Calculated properties

the reaction Si2Cl6* → 2 SiCl3* on Co/Si-terminated CoSi(100) precovered with 3.4 CO per nm², 1.17 nm² cell by optB88-vdW//rev-vdW-DF2 (remark: the same calculation in rev-vdW-DF2 missed its lab check on clean surfaces' barriers; any barrier to entering the layer is left out; only an estimate, as no saddle converged) → transition-state energy relative to the gas-phase reactant -0.30 eV
wurtzite AlN [P63mc], Be on Al's site next to Hf on Al's site, charge +1, C1 symmetry, atom: the defect's Be, with 3 N as neighbours by PBEsol at r2SCAN's lattice → Einstein frequency along the stiffest axis (all other atoms fixed) 672 1/cm
HNMe2 adsorbed on bare anatase TiO2(001), adsorbed without dissociation, 0.78/nm² by r2SCAN+rVV10 (remark: the real surface's reconstruction is left out; the surface is metastable, as it has a lower form; a bond of the surface opens) → adsorption energy (negative if bound) -2.07 eV
hydroxylated wurtzite ZnO(0001), with 5.6 bridging OH per nm², Cl atom (bonded to 2 Zn of the surface; accepting an H bond from O) of reacted HCl (split into Cl (on Zn) and H (on O)), coverage 0.92 per nm² by HSE06 ΔSCF on r2SCAN+rVV10 geometries (remark: not checked against measurements; the slab has an unscreened polarization field; other products may be lower) → Cl 2p3/2 binding energy shift relative to Cl bonded to H in gas-phase HCl -5.52 eV
transfer of one acetylacetonate ligand from adsorbed Rh(acac)3 to the Rh(100) surface to leave adsorbed Rh(acac)2, acac: acetylacetonate by rev-vdW-DF2 (remark: this method puts whole depositions too far uphill) → surface reaction energy ΔE, each adsorbate in its own cell -1.78 eV
IrAl (CsCl prototype), Σ3 (112)[1-10] symmetric tilt grain boundary, Ta on Al site, site of lowest segregation energy, one solute atom per 0.88 nm² by r²SCAN → minimum Ta-Ir distance from the solute 2.57 Å, minimum Ta-Al distance from the solute 3.04 Å, Bader partial charge of the Ta impurity atom 1.70 e, Voronoi volume VV of solute Ta 14.6 Å3
(0001)-oriented β-Si3N4 covered by NH2 and NH species at respective areal densities of 6.0 and 6.0 per nm², etch step (*N)2(*NH)SiCl + Cl2(g) → (*N)(*NH)SiCl2 + *NCl (Cl2 breaking the Si-N back bond (to *N)), 1.50 nm² slab model by rev-vdW-DF2//r2SCAN+rVV10 (remark: r2SCAN+rVV10 missed its lab check on barriers; a lower path may exist) → ΔE‡ relative to the adsorbed reactants 3.64 eV, transition-state energy relative to the separated reactants 2.89 eV, reverse barrier from an intermediate 0.51 eV, overall forward barrier (maximum energy rise between any two states in reaction order) 3.64 eV
zinc-blende InP [F-43m], silicon–cadmium defect pair (Si_In–Cd_In), lowest formation energy configuration for each q by DD-r2SCAN → Ω_rel at q = 0 -17.3 Å3, (dE_f/dε_∥)_min over orientations, (001) biaxial strain, tension positive, q = 0 62 meV/%, upper bound over defect orientations of the formation energy change per unit tensile biaxial strain in the (001) plane, defect charge 0 74 meV/%, dE_f/dε for uniaxial stress ∥ [110] (ε > 0 in tension, q = 0, min. over orientations) 29 meV/%, strain derivative of the defect formation energy for uniaxial stress along [110] (tensile strain positive), charge state 0, maximum over defect orientations 36 meV/%
substitutional Hf on the Ni site in amorphous Ni50Ta50, site-averaged by PBEsol on r2SCAN geometries (remark: not checked against measurements; a learned potential made the glass; some hops differ from the host atom's; only 2 sites gave a value; sites were chosen for an easy hop of the host's atom) → attractive interaction energy with a neighbouring Ni vacancy (negative if repulsive) 0.32 eV
SiH2I2 adsorbed on Si-terminated Mo3Si(110) precovered with 14.8 F per nm², 1.35 nm² cell by optB88-vdW//rev-vdW-DF2 (remark: the same calculation in rev-vdW-DF2 missed its lab check on clean surfaces; the surface itself rearranges; the layer rearranges into a lower form than its reference; an adsorbed state may be short-lived; it may split as it lands; may include a further rebuilding of the surface; it binds differently on the clean surface) → ΔE_ads relative to the clean surface (positive = weaker adsorption) 1.20 eV
gaseous Co2(CO)8, name: dicobalt octacarbonyl by G0W0@ωB97X-D3(BJ)//ωB97X-D3(BJ) (remark: not checked against measurements) → EB of occupied level 1 (numbered from the HOMO, degenerate levels grouped) 7.8 eV, EB of occupied level 2 (numbered from the HOMO, degenerate levels grouped) 8.2 eV, EB of occupied level 3 (numbered from the HOMO, degenerate levels grouped) 8.6 eV, EB of occupied level 4 (numbered from the HOMO, degenerate levels grouped) 9.5 eV, EB of occupied level 5 (numbered from the HOMO, degenerate levels grouped) 9.8 eV, EB of occupied level 6 (numbered from the HOMO, degenerate levels grouped) 10.0 eV
reaction Al(CH3)2Cl* → Al(CH3)Cl* + CH3* on Al-terminated RuAl(100) precovered with 1.9 tmm per nm², 1.07 nm² cell, tmm: trimethylenemethane by r2SCAN+rVV10//rev-vdW-DF2 (remark: the same calculation in rev-vdW-DF2 missed its lab check on clean surfaces' barriers; the barrier may be too high, as the path starts above the reactants' lowest state; no saddle, and the path may rise further) → ΔE_max of the proposed path vs. adsorbed reactant 0.99 eV, highest energy on the proposed pathway, relative to the vapor-phase reactant -1.02 eV
CH3CH2I* on Mo(110) at an acac precoverage of 2.3 nm⁻², 1.75 nm² cell, acac: acetylacetonate by rev-vdW-DF2 (remark: the layer has a lower arrangement that the search missed) → shortest interfacial I–Mo bond, adsorbate I to surface Mo 2.77 Å, C–H bond distance in the adsorbate 1.10 Å, internal C-C bond length of the adsorbate 1.51 Å, C–I bond distance in the adsorbate 2.28 Å
loss of one N atom from adsorbed N2O to the Ir(111) surface, leaving NO* and N*, at a CO precoverage of 7.8 per nm², lateral cell area: 1.03 nm² by harmonic transition-state theory on rev-vdW-DF2 (remark: this method missed its lab check on clean surfaces' barriers; the barrier may be too high, as the path starts above the reactants' lowest state; the layer rearranges into a higher form than its reference, and a lower one may exist) → log₁₀(k_−1/s⁻¹), reverse step, per site with θ = 1 for each reacting adsorbate, T = 300 °C 0.1, decadic logarithm of the reactive sticking coefficient at 300 °C in the absence of blocking by the layer -6.9
Ga2O3 model cluster GaCl2(H2O)-OGa(OH)2(H2O) at the second transition state of its gallium–oxygen bond scission by H3PO4 in aqueous medium, 3 further explicit waters, etchant at 1 mol/L, a path on which the metal first binds the new group; at this point: Ga-O breaks by ωB97M-V/SMD//B3LYP-D4 → Ga-O Wiberg bond order (bond to the leaving group) 0.16, q_IAO(central Ga) 1.06 e, IAO partial charge of the leaving oxygen atom -0.85 e
α-Al2O3 [R-3c], zinc–carbon defect pair (Zn_Al–C_O), charge +2, spin 1/2, about C1 symmetry, nucleus: O with 1 C at 1.41 Å and 2 Al at 1.88 to 1.98 Å, 1.41 Å from the atom with the most spin by HSE → spin-up minus spin-down p occupation in the atom's PAW sphere 0.057 electrons
Ge(100)-(2×1) fully covered by OH–Ge–Ge–H dimers, all oriented the same way within the row, etch step (*Ge)2(*GeH)Ge(OH) + HCl(g) → (*Ge)(*GeH)GeCl(OH) + *GeH (HCl breaking the Ge-Ge back bond), at the Ge whose 2.45 Å bond ruptures, initially bound to O at 1.80 Å and to Ge at 2.44, 2.45 and 2.52 Å, lateral cell area 1.28 nm² by RPBE//r2SCAN+rVV10 (remark: r2SCAN+rVV10 missed its lab check on barriers; a higher saddle may lie on the way; a lower path may exist; a proton is already shared or passed in the adsorbed state; the saddle covers only a later part of the step) → ΔE‡ relative to the adsorbed reactants 2.11 eV
TaN [Fm-3m], free-standing 0.42 nm diameter [111] nanowire, 10 atoms per repeat, as Ta5N5, 300 K, current along the wire by PBEsol on rescaled r2SCAN geometries (remark: not checked against measurements) → ballistic conductance at -0.2 eV relative to the Fermi level 0.345 G₀, ballistic conductance at -0.1 eV relative to the Fermi level 0.0087 G₀, ballistic conductance at +0.1 eV relative to the Fermi level 0.0065 G₀, ballistic conductance at +0.2 eV relative to the Fermi level 0.237 G₀
α-cristobalite SiO2(101) with 4.9 single silanols per nm², reaction O-Sc(C5H5)2* + O3 → O-Sc(C5H5)(C5H5O3)* (oxidant's insertion; following O-H* + ScCp3 → O-Sc(C5H5)2* + CpH; the grafted Sc is bonded to one O and one OH of the surface), 1.63 nm² cell by HSE06-D3(BJ)//r2SCAN+rVV10 (remark: not checked against measurements) → overall reaction energy, from the separated reactants to the product -1.41 eV, ΔE_rxn from the separated reactants to the product, at the most favourable site found -1.49 eV
a free-standing (110) film of 6 cation layers cut from tetragonal (P42/nmc) HfO2, indexed on a 3.6 × 3.6 × 5.2 Å cell, with 2 NH3 taken up on each face per 26 Å² cell by one-shot HSE06 on r2SCAN+rVV10 orbitals and geometries (remark: not checked against measurements; it may have no barrier to the lower form; the bare film was held to its symmetry; only metastable) → E_ads per NH3 on the clean slab (negative if exothermic) -0.646 eV
shorted HfO2-based FeCAP (Pca21 phase, (001) orientation) with CoSi2(001) electrodes terminated by silicon, 8-cation-layer film, CaF2-type CoSi2 electrodes strained to the film's lattice, monodomain, sharp interfaces, polarization referenced to the cubic fluorite phase by LDA on r2SCAN+rVV10 geometries (remark: the same calculation in r2SCAN+rVV10 missed its lab check; the electrode is strained by up to 5.6%; includes any change in the interface's bonding) → change in electron barrier height on polarisation reversal (pointing away from the electrode minus towards it) -0.01 eV
amorphous Ga-Zn oxide (Ga:Zn = 1:5), Ga atom (bonded to 4 O; 3.93 Å from the defect) at an O vacancy holding one H (charge -1; as H on metal; the missing O was bonded to 4 Zn; nearest metals Zn at 1.9 Å, Zn at 2.0 Å, Zn at 2.1 Å, Zn at 2.2 Å and Zn at 3.4 Å) by HSE06 on r2SCAN geometries (remark: such values missed their lab check; a learned potential made the glass; it may ionize in a larger cell; metals trap two of the electrons, and in HSE06 such forms are almost never as stable as charge +1) → gallium-71 quadrupolar coupling C_Q 13.3 MHz
cubic diamond (C), magnesium–boron defect pair (Mg_C–B_C), charge state +1, S = 1, approximately C_3v symmetry by PBEsol on HSE06 geometries (remark: such values missed their lab check; not corrected for spin contamination) → DSS 1942 MHz, magnitude of the spin-spin contribution to the fine-structure parameter E 0.00 MHz
a-InGaZnO4, O atom (bonded to 2 In and 2 Zn; 2.70 Å from the defect) at interstitial H (charge -1; as H on metal; nearest metals In at 1.8 Å, In at 2.2 Å, Zn at 2.4 Å, Ga at 3.1 Å and Ga at 3.3 Å) by r²SCAN (remark: not checked against measurements; a learned potential made the glass; usually not the lowest form at this charge; includes a lasting rearrangement of the glass; without the cell's charged background, about 0.2 eV higher per unit of positive charge; with the core hole its sign may differ) → initial-state chemical shift of the O 1s binding energy from its mean in the defect-free film -0.01 eV, defect-induced initial-state shift in the O 1s binding energy of the same atom -0.51 eV